Simulation summary

free-standing (100) slab of tetragonal (P42/nmc) ZrO2 with 8 cation layers, Miller indices referred to a 3.6 × 3.6 × 5.2 Å cell, 3 NH3 adsorbed per 37 Å² surface cell on each side by r2SCAN+rVV10 (remark: not checked against measurements; rough, as the bare film leaves this phase) -> ΔE_ads per NH3 vs. the bare slab (exothermic if negative) -0.930 eV